First-principles data

Compound & Case & Theory & Remark & Mean Ge ECoN & Mean Ge bond distance [Å] & Average net Bader charge per Ge atom [e] & Mean change in the vectors of bonds distant from the dopant sites [Å] \\
\hline
antipolar Pbca Hf₀.₅Zr₀.₅O₂ (001) slab in vacuum (6 cation layers) & indexed on a 10.0 × 5.2 × 5.1 Å cell, Hf and Zr in alternate planes, bare, doped with 1 Ge for Hf per 53 Å² cell, dopants in the middle layers & r2SCAN+rVV10 & not checked against measurements & 5.7 & 1.934 & 2.48 & 0.04 \\